DFT results

Compound  System  Functional  Remark  Electric quadrupole coupling constant C_Q of the O-17 nucleus [MHz]
a-InGaZnO4 (cooling rate 3 K/ps)  O atom (bonded to 1 In, 1 Ga and 1 Zn; 3.97 Å from the defect) at an O vacancy holding one H (charge -1; as H on metal; the missing O was bonded to 2 In and 1 Zn; nearest metals In at 1.8 Å, In at 1.8 Å, Zn at 2.0 Å, Ga at 3.0 Å and Ga at 3.4 Å)  LAK on r2SCAN geometries  such values missed their lab check; a learned potential made the glass; metals trap two of the electrons, and in HSE06 such forms are almost never as stable as charge +1  4.47